How well do first-principles methods describe Rb2NaTlF6 (Fm-3m)?

Lattice constant a
- calculated, r2SCAN: 8.795 Å
- expt.: 8.793 Å (cubic elpasolite)